Computed values

Crystal  Case  Method  Remark  Principal ¹⁷⁷Hf hyperfine value (smallest in size) [MHz]  Principal ¹⁷⁷Hf hyperfine value (middle in size) [MHz]  Principal ¹⁷⁷Hf hyperfine value (largest in size) [MHz]
m-HfO2  scandium at the hafnium position paired with tungsten at the hafnium position, charge -1, spin 1, about C1 symmetry, nucleus: Hf with 7 O at 2.04 to 2.24 Å, 3.41 Å from the atom with the most spin  HSE06  hardly checked against measurements for such a metal; the isotropic part lacks core polarization  5.20  5.51  5.95